Simulation summary

BrIKRb [P4/mmm, tetragonal] (under biaxial strain of +1.2% in the (001) plane) was studied in PBE, where its volume per atom equals 46 Å³ per atom. InVO4 [Cmcm] was studied in PBEsol, where its total-energy difference E − E_C2/m equals -21.27 meV/atom.